DFT results

- gas-phase reaction ReO3(NEtMe) → ReO3 + NEtMe: PBE0-D3(BJ) Re-N bond distance to the departing ligand in the reactant complex 1.895 Å, cumulative Wiberg-Mayer bond order of the leaving ligand to the remaining fragment 0.94, relaxed force constant of the dissociating bond 459 N/m, atoms-in-molecules (AIM) charge on the leaving ligand in the reactant -0.27 e, electronic dissociation energy to frozen fragments 385 kJ mol⁻¹